Q: What does DFT (r2SCAN) give for the B interstitial (B_i) in monoclinic HfO2 (P21/c) (net magnetization 0 μB (q = +1), 1 μB (q = 0)) (remark: one charge is never the lowest (negative U); this method missed its lab check)?
A: The (+/0) donor level above the valence band is 4.15 eV and the (+/0) donor level below the conduction band is 0.44 eV.

Q: What does HSE06-D3(BJ) on r²SCAN+rVV10 geometries give for one H2 molecule on free-standing monolayer h-BN with a single N vacancy (the relaxed defect's two sides differ, and one is called the upper, dissociated and chemisorbed) (remark: one such state, which may not be the lowest)?
A: The total magnetic moment is 1 μB and the calculated HOMO–LUMO gap at the Γ point in a periodic sheet of 71 atoms is 2.62 eV.

Q: What does r²SCAN ΔSCF give for a Re substitutional on Si (ReSi) in beta-Si3N4 (P63/m) (charge -1, atom: Si with 4 N at 1.66 to 1.76 Å, 3.0 Å from the defect) (remark: such values missed their lab check; the frozen core may make Si's shifts 10 to 20% too large)?
A: The Si 2p core-level binding energy shift from the defect-free crystal is -1.01 eV, the initial-state contribution to the Si 2p core-level shift relative to the perfect crystal is -0.92 eV and the final-state term of the Si 2p CLS (referenced to the defect-free bulk) is -0.09 eV.

Q: What does DFT (r2SCAN) give for an unsupported Ø 0.93 nm nanowire with [110] axial orientation, made of NbP (I41md) (20-atom Nb10P10 repeat unit, axial transport at 300 K) (remark: not checked against measurements; partly reconstructed from the ideal cut; magnetic here, unlike the bulk, perhaps spuriously; functionals differ widely on its moments; another spin state competes; the k-mesh may miscount a channel)?
A: The ballistic conductance G_b with E_F shifted by -0.2 eV is 3.38 G₀, the ballistic conductance G_b with E_F shifted by -0.1 eV is 3.37 G₀, the ballistic conductance G_b with E_F shifted by +0.1 eV is 4.28 G₀ and the ballistic conductance G_b with E_F shifted by +0.2 eV is 3.51 G₀.

Task: estimate the PBEsol on r²SCAN geometries result for an extra Cu atom in amorphous TaB2 (relaxed from the largest voids, mean over sites) (remark: not checked against measurements; a learned potential made the glass).
Answer: solution energy referenced to bulk Cu 0.37 eV

Q: What does HSE06-D3(BJ)//r²SCAN+rVV10 give for the reaction In(SCH3)3* + 3 H* (on O) → In vacancy holding 3 H + In(SCH3)3(g) at a top In atom (originally bonded to 5 O) on bare bixbyite In2O3(111) (1.78 nm² cell) (remark: not checked against measurements; a state may be metastable)?
A: The energy change on desorption of the etch product is 3.59 eV.

Task: estimate the r²SCAN-D4//ωB97X-D3(BJ) result for the gas-phase ion-pair formation e⁻ + CH2FCN → CHFCN⁺ + H⁻ + e⁻ (parent molecule: fluoroacetonitrile) (remark: not checked against measurements).
Answer: thermochemical onset at 0 K 12.89 eV

Task: estimate the PBE0-D3(BJ) result for the gas-phase reaction Ru(allyl)2 → Ru(allyl) + allyl (remark: not checked against measurements; a ground state's spin is unsure).
Answer: bond dissociation enthalpy (BDE) at 298 K 302.3 kJ/mol and entropy change of the reaction at 298 K and 1 bar 194 J/(mol K)